Computed values

r2SCAN+rVV10 run on Ga/La co-doped rocksalt AlN with 12.5% Ga and 12.5% La on the cation sites, relaxed lattice parameters and positions (zero stress), one Al₃₆Ga₆La₆N₄₈ SQS, no configurational averaging finished: volume per cation = 20.52 Å^3
r2SCAN+rVV10 run on wurtzite GaN with Be on 16.7% of the cation sites and Si on 16.7% of the cation sites, stress-free, one quasi-random Ga32Be8Si8N48 cell, lowest unconstrained path found for polarization reversal in 48 formula units finished: transition-state volume per cation = 21.10 Å^3, (c/a)_TS = 1.645, computed band gap Eg (at the transition state) = 2.6 eV